* Pt<sub>2</sub>Cu<sub>5</sub>Zn [Pbam, no. 55], neutral Zn vacancy defect, 32-atom supercell: r2SCAN average displacement of first-nearest-neighbor atoms away from the defect site -0.034 Å, largest displacement of a host atom 0.059 Å
* Nb<sub>3</sub>WSi<sub>2</sub>C<sub>6</sub> [P3m1, no. 156], neutral Si vacancy defect (site 1 of 2), 36-atom supercell: r2SCAN average displacement of first-nearest-neighbor atoms away from the defect site 0.435 Å, largest displacement of a host atom 0.500 Å